DFT results

CaAs2 (space group C2/m) by hybrid DFT (HSE06) -> calculated energy band gap 0.00 eV
In4GaAs3Sb2 (space group R3m), under biaxial strain of +1.5% in the (11-20) plane by DFT (r2SCAN) -> atomic volume 30.6 A^3/atom
MoAlOCl4 (space group C2), on the lattice of MoTlOCl4 by hybrid DFT (HSE06) -> calculated energy band gap 0.00 eV
Ta2NbRh9 (space group P-3m1) by optB88-vdW (remark: doubtful: it includes the strain energy of another functional's geometry) -> heat of formation -0.57 eV/atom
SnSe2 (space group Fd-3m) by MACE-MPA-0 (machine-learned potential) -> heat of formation -0.37 eV/atom [lab value: SnSe2 (P-3m1): formation enthalpy -124.7 kJ/mol (298 K)]
damiaoite (PtIn2), uniaxially strained by +2.25% along [110] by rVV10 -> calculated energy band gap 0.00 eV
ordered CGe0.5Si3.5 (space group Imm2) by MS2 (remark: doubtful: it includes the strain energy of another functional's geometry) -> heat of formation 0.31 eV/atom
W2Mo4CoRu3 (space group Amm2) by DFT (r2SCAN) -> atomic volume 14.9 A^3/atom
BiSeCl (space group P21/m) by DFT-LDA -> heat of formation -0.78 eV/atom
LaYO3 (space group Imma) by hybrid DFT (HSE06) -> calculated energy band gap 5.21 eV
KNaOsO4 (space group I-4) by MACE-MPA-0 (machine-learned potential) (remark: doubtful: it relaxed to a cell whose proportions differ from the given one's by over 8%) -> stiffness matrix element C44 1.80 GPa, νH 0.308, longitudinal acoustic velocity (polycrystalline average) 1.713 km/s, transverse elastic wave velocity in the polycrystal 0.903 km/s, Debye temperature from elastic constants 109.1 K
Mg2Ni (space group I4/mcm) by TPSS (remark: doubtful) -> density of states within about 0.2 eV of the Fermi energy 0.339 states/eV per atom
InAlN2 (space group Pmm2) by PET-OMAD-S (machine-learned potential) -> Voigt–Reuss–Hill shear modulus 71.73 GPa, Hill Young's modulus EH 187.5 GPa, νH 0.307, Vickers hardness predicted by an empirical model 10.83 GPa, longitudinal acoustic velocity (polycrystalline average) 6.844 km/s, transverse elastic wave velocity in the polycrystal 3.609 km/s
Ga3As3Te4Se2 (space group P-1) by DFT (r2SCAN) -> compression modulus 40 GPa
SnCSi (space group P3m1) by DFT (r2SCAN) -> heat of formation 0.69 eV/atom
IrNi5 (space group Cmmm) by hybrid DFT (HSE06) (remark: doubtful: the cell isn't fully relaxed) -> density of states within about 0.2 eV of the Fermi energy 0.240 states/eV per atom, spin polarization ratio near the Fermi energy -1.78 %, maximum site-projected spin moment 1.056 μB
rhombohedral Sb (space group R-3m), -1% biaxial strain in the (11-20) plane by DFT-LDA (remark: doubtful: the k-mesh, or the interpolation on it, may be too coarse) -> density of states within about 0.2 eV of the Fermi energy 0.069 states/eV per atom
Zr4CN (space group Cmmm) by DFT (r2SCAN) -> a 7.702 Å, cell length b 7.731 Å, lattice parameter c 3.355 Å, density 6.500 g/cm^3, nearest-neighbor distance averaged over all atoms 2.288 Å, mean separation ⟨d⟩ between zirconium and its 3 closest neighbors 2.294 Å
Ge3S5Se (space group Cm) by r2SCAN+rVV10 -> shortest center-to-vertex distance in the Se coordination polyhedron 2.509 Å, longest center-to-vertex distance in the Se coordination polyhedron 2.528 Å
Mn3Mo (space group Immm), under biaxial strain of -1.6% in the (001) plane by PBEsol+SOC -> magnetic moment 0.79 Bohr magnetons per atom
ScBiSb2Se2Te4 (space group Pm) by r2SCAN+D3(BJ) -> electron effective mass 0.28 mₑ
Mg6In2C (space group P4/mmm) by MACE-MPA-0 (machine-learned potential) -> wavenumber of the lowest-lying optical phonon at the Brillouin zone centre (negative if imaginary) 72.31 1/cm
TiCrMo (space group Imma) by DFT (PBEsol) -> density of states within about 0.2 eV of the Fermi energy 0.590 states/eV per atom
NbP (space group Pnma), in the WP lattice by PBEsol+DMFT -> max. long-lived d moment (PM state) 0.064 μB, maximum instantaneous local moment of a d shell 1.707 μB, quasiparticle mass enhancement 1.078
Cu4Zn2Si2Se5S3 (space group P1), [001], [100] shear strain component = +6.75% by DFT (r2SCAN) (remark: without LO-TO splitting) -> maximum zone-center phonon frequency (no LO-TO splitting) 476 1/cm
KSe (space group P-6m2) by DFT (r2SCAN) -> calculated energy band gap 0.89 eV
orthorhombic WP2, [010], [100] shear strain component = +2.25% by DFT (r2SCAN) -> nearest-neighbor distance averaged over all atoms 2.261 Å, shortest center-to-vertex distance in the W coordination polyhedron 2.468 Å, longest center-to-vertex distance in the W coordination polyhedron 2.509 Å
LaYO2H2 (space group P-4m2), (2,2) superlattice by DFT (r2SCAN) -> mean high-frequency relative permittivity 4.487, orientationally averaged refractive index in the long-wavelength limit 2.118, optical birefringence (extraordinary minus ordinary) 0.006
PtCo2Pd (space group P4mm) by DFT (PBEsol) -> density 13.64 g/cm^3, nearest-neighbor distance averaged over all atoms 2.515 Å, a 2.655 Å, lattice parameter c 7.238 Å, average Pt-site bond length (12 nearest neighbors) 2.691 Å
Ba4Mg4CuAg3 (space group I4mm) by r2SCAN+SOC (remark: doubtful: it includes the strain energy of another functional's geometry) -> energy of mixing ΔE_mix (reference states: BaMgCu and BaMgAg, both in space group P4/nmm) 3.038 meV/atom
SrPbAlTaO6 (space group F-43m) by DFT (PBEsol) -> Debye temperature from elastic constants 515.5 K
ordered Al0.5Ga1.5S3 (space group P1) by DFT (PBEsol) -> compression modulus 34 GPa